compound  symmetry  case  functional  net magnetic moment μ [μ_B/atom]
Hf$_{3}$Si  -  thin (100)-oriented layer, about 11 Å thick, with Mn for the outermost Hf  HSE06  0.21
CoPt$_{2}$Ni$_{3}$  P$\bar{3}$m1, no. 164  -  r²SCAN+rVV10  0.83